First-principles data

PET-OMat-S (machine-learned potential) gives monoclinic Ge₅Si (space group P2₁, #4) an elastic-constant Debye temperature TD of 343.8 K.
RS-DDH predicts that Cs5CuO2Te (space group P4/mmm) has a calculated direct band gap of 2.901 eV.
r2SCAN predicts that triclinic In₂PbICl₅ (space group P1, #1) has an ε∞ (isotropic average) of 3.994 and a static refractive index n(0) averaged over directions of 1.998.
rev-vdW-DF2 predicts that cubic AgZnSn (space group F-43m, #216) has a density of states N(E) averaged over approximately EF ± 0.2 eV of 0.353 states/eV per atom and a mean Fermi velocity ⟨vF⟩ of 11.53 10⁵ m/s.